When rhombohedral Sc6Tl2Sb3Te6 (R-3) is calculated with r2SCAN, the net magnetization is 0.0 μB per atom.
When monoclinic CuBaSi2O6 (Pc) is calculated with HSE06 (remark: the magnetic order is undecided), the net magnetization is 0.0 μB per atom.
We ran r2SCAN on orthorhombic Rh3NiO8 (Immm) and found that its net magnetization is 0.3 μB per atom.
When tetragonal HgAg2GeTe4 (I-4) is calculated with r2SCAN+rVV10, the net magnetization is 0.0 μB per atom.
When Sc2GeSe (P4/nmm) is calculated with r2SCAN, the net magnetization is 0.0 μB per atom.
When triclinic CuPt14Ge (P-1) is calculated with r2SCAN, the net magnetization is 0.0 μB per atom.
When PtTl6Se2 (R-3) is calculated with r2SCAN+rVV10, the net magnetization is 0.0 μB per atom.
When orthorhombic Ti3Ba4O10 (Fmm2) is calculated with r2SCAN, the net magnetization is 0.0 μB per atom.